First-principles data

With LDA, we obtain for Nb2PtCu (I4/mmm) a formation energy of -0.29 eV/atom.

Calculations on In3Sc2YSe6 (C2/m) with PBEsol (remark: doubtful: it relaxed to a cell whose proportions differ from the given one's by over 8%) yield a formation energy of -1.22 eV/atom.

With PBEsol, we obtain for PbNi2O4 (Fd-3m) (remark: doubtful) a formation energy of -0.83 eV/atom.

With HSE06, we obtain for Al2BiSe (R-3m) a formation energy of -0.12 eV/atom.

With SevenNet-0 (machine-learned potential), we obtain for NaSrCdBi (F-43m) a formation energy of -0.49 eV/atom.

Calculations on Hf2B3C (Imm2) with r2SCAN+SOC yield a formation energy of -0.68 eV/atom.

With r²SCAN, we obtain for CaSiAs2 (I-42d) a formation energy of -0.70 eV/atom.

Calculations on Hg2Zn3S5 (R3m) with HSE06 yield a formation energy of -0.65 eV/atom.

With PET-MAD-S 1.6 (machine-learned potential), we obtain for AgLiAu6 (Cmmm) a formation energy of -0.18 eV/atom.

With vdW-DF2, we obtain for Mg3LiGe8 (R-3m) a formation energy of -0.09 eV/atom.

Calculations on NbRbK2O4 (I-4) with PBEsol yield a formation energy of -2.19 eV/atom.

Calculations on Ag4SiGeTe6 (Cm) with r²SCAN yield a formation energy of -0.08 eV/atom.